DFT results

Crystal & System & Method & Remark & Result \\
\hline
Al–N bond scission in Al(OH)F(H$_2$O)-NHAl(OH)$_2$(H$_2$O), a molecular model of AlN, via acidic hydrolysis with H$_3$O⁺ in water & extra explicit H2O: 3, etchant: 1 mol/L, reaction type: hydrolysis & ωB97M-V/SMD//B3LYP-D4 & this method missed its lab check; the change with temperature is unreliable; the metal has fewer neighbors than in many solids, so may react far more easily than its film; the metal may hold too few waters; ωB97M-V's barriers on metals are below measured ones; forms with a further bridge, which can be much lower, were left out & Gibbs free energy of activation ΔG‡ at 80 °C for the greatest climb from the reactants or any previously reached minimum 74.4 kJ mol⁻¹; log10 of the reaction rate per bond in 1/s from the Eyring equation at 80 °C with 1 M etchant 1.9; Gibbs free energy of activation ΔG‡ at 160 °C for the greatest climb from the reactants or any previously reached minimum 76.1 kJ mol⁻¹; log10 of the reaction rate per bond in 1/s from the Eyring equation at 160 °C with 1 M etchant 3.8 \\
aqueous oxidation of the Si-H bond of SiH(CH3)2-H (a cluster model of hydrogen-rich SiC or SiCO) by H2O2 & microsolvated by 3 additional waters, 1 mol/L etchant, concerted oxidation & ωB97M-V/SMD//B3LYP-D4 & this method missed its lab check; the change with temperature is unreliable & Gibbs free energy of activation ΔG‡ at 80 °C for the greatest climb from the reactants or any previously reached minimum 157.0 kJ mol⁻¹; log10 of the reaction rate per bond in 1/s from the Eyring equation at 80 °C with 1 M etchant -10.4 \\
Si-N cleavage reaction in the SiN_x wet etch by aqueous NH$_3$ (model cluster SiF$_3$-NHSiH$_3$) & 3 additional explicit H₂O, etchant at 1 mol L⁻¹, associative reaction path & ωB97M-V/SMD//B3LYP-D4 & this method missed its lab check; the change with temperature is unreliable; ωB97M-V's Si-N barriers are far below those from measured etch rates & Gibbs free energy of activation ΔG‡ at 80 °C for the greatest climb from the reactants or any previously reached minimum 48.6 kJ mol⁻¹; log10 of the reaction rate per bond in 1/s from the Eyring equation at 80 °C with 1 M etchant 5.7 \\
aqueous cleavage of the Si-C bond of SiF3-CH=CH2 (a cluster model of a low-k film, as made or after a plasma) by acid hydrolysis with H3O⁺ & 3 additional explicit H₂O, etchant at 1 mol L⁻¹, associative reaction path & ωB97M-V/SMD//B3LYP-D4 & this method missed its lab check; the change with temperature is unreliable; probably too high, as the hydronium must stay beside the bond & Gibbs free energy of activation ΔG‡ at 80 °C for the greatest climb from the reactants or any previously reached minimum 160.3 kJ mol⁻¹; log10 of the reaction rate per bond in 1/s from the Eyring equation at 80 °C with 1 M etchant -10.9; Gibbs free energy of activation ΔG‡ at 160 °C for the greatest climb from the reactants or any previously reached minimum 177.6 kJ mol⁻¹; log10 of the reaction rate per bond in 1/s from the Eyring equation at 160 °C with 1 M etchant -8.5 \\
silicon nitride wet-etch step in which two HF molecules cleave the Si-N bond of the model cluster Si(NHSiH$_3$)F$_2$-NHSiH$_3$ in water & 3 extra explicit H2O, [preassociated etchant] = 1 M, associative mechanism & ωB97M-V/SMD//B3LYP-D4 & this method missed its lab check; the change with temperature is unreliable; ωB97M-V's Si-N barriers are far below those from measured etch rates & Gibbs free energy of activation ΔG‡ at 80 °C for the greatest climb from the reactants or any previously reached minimum 52.9 kJ mol⁻¹; per-bond log10 TST rate (rate in s⁻¹) for 1 M preassociated etchant at T = 80 °C 5.0 \\
Si–O scission in Si(OH)$_2$F-OH by H$_2$F$_3$⁻(aq) & 3 additional explicit H₂O, etchant at 1 mol L⁻¹, associative reaction path & ωB97M-V/SMD//B3LYP-D4 & this method missed its lab check; the change with temperature is unreliable & Gibbs free energy of activation ΔG‡ at 80 °C for the greatest climb from the reactants or any previously reached minimum 39.9 kJ mol⁻¹; log10 of the reaction rate per bond in 1/s from the Eyring equation at 80 °C with 1 M etchant 7.0 \\
Si-Si bond oxidation step with ClO⁻(aq) for SiH$_2$-Si on a (100)-like edge of a ten-atom cage cluster cut from bulk Si and terminated with H & reactants plus 3 explicit H2O, etchant conc. 1 M, multistep oxidative route & ωB97M-V/SMD//B3LYP-D4 & this method missed its lab check; the change with temperature is unreliable; only the oxidant's O transfer was searched, and its Cl transfer may be much faster & Gibbs free energy of activation ΔG‡ at 80 °C for the greatest climb from the reactants or any previously reached minimum 71.5 kJ mol⁻¹; log10 of the reaction rate per bond in 1/s from the Eyring equation at 80 °C with 1 M etchant 2.3 \\
OH⁻-mediated Si–O bond scission in the SiO$_2$ model cluster SiF$_3$-OSi(OH)$_3$ in water & no further explicit waters, etchant at 1 mol/L, associative path & ωB97M-V/SMD//B3LYP-D4 & this method missed its lab check; the change with temperature is unreliable; with so few waters the barrier may be far off & Gibbs free energy of activation ΔG‡ at 80 °C for the greatest climb from the reactants or any previously reached minimum 86.4 kJ mol⁻¹; log10 of the reaction rate per bond in 1/s from the Eyring equation at 80 °C with 1 M etchant 0.1 \\
the aqueous cleavage of the Si-Ge bond of SiH2(GeH3)-GeH3 (a cluster model of SiGe) by HF2⁻ & 4 further explicit waters, etchant at 1 mol/L, associative path & ωB97M-V/SMD//B3LYP-D4 & this method missed its lab check; the change with temperature is unreliable; ωB97M-V's barriers for Ge and SiGe are far above those from measured etch rates & Gibbs free energy of activation ΔG‡ at 80 °C for the greatest climb from the reactants or any previously reached minimum 90.1 kJ mol⁻¹; log10 of the reaction rate per bond in 1/s from the Eyring equation at 80 °C with 1 M etchant -0.5 \\
rupture of the silicon–carbon bond of the low-k organosilicate model compound Si(OH)$_3$-CH$_3$ by the HF$_2$⁻ anion in an aqueous medium & no further explicit waters, etchant at 1 mol/L, associative path & ωB97M-V/SMD//B3LYP-D4 & this method missed its lab check; the change with temperature is unreliable; B3LYP-D4 and ωB97M-V disagree, so the saddle may be misplaced; with so few waters the barrier may be far off & Gibbs free energy of activation ΔG‡ at 80 °C for the greatest climb from the reactants or any previously reached minimum 143.8 kJ mol⁻¹; log10 of the reaction rate per bond in 1/s from the Eyring equation at 80 °C with 1 M etchant -8.4 \\
Si(OSiH$_3$)$_2$(OH)-OH + NH$_4$⁺/F⁻ (aqueous Si–O cleavage, SiO$_2$ cluster model) & 3 extra explicit H2O, [preassociated etchant] = 1 M, associative mechanism & ωB97M-V/SMD//B3LYP-D4 & this method missed its lab check; the change with temperature is unreliable & Gibbs free energy of activation ΔG‡ at 80 °C for the greatest climb from the reactants or any previously reached minimum 72.9 kJ mol⁻¹; per-bond log10 TST rate (rate in s⁻¹) for 1 M preassociated etchant at T = 80 °C 2.1 \\
reaction of HBr with In(OH)$_2$(H$_2$O)–PH$_2$ (model compound for InP) that cleaves the In–P linkage in aqueous solution & 3 additional explicit water molecules, 1 M preassociated etchant, incoming ligand binds to the metal first & ωB97M-V/SMD//B3LYP-D4 & this method missed its lab check; the change with temperature is unreliable; the metal has fewer neighbors than in many solids, so may react far more easily than its film; the metal may hold too few waters; ωB97M-V's barriers on metals are below measured ones & Gibbs free energy of activation ΔG‡ at 80 °C for the greatest climb from the reactants or any previously reached minimum 97.2 kJ mol⁻¹; per-bond log10 TST rate (rate in s⁻¹) for 1 M preassociated etchant at T = 80 °C -1.5 \\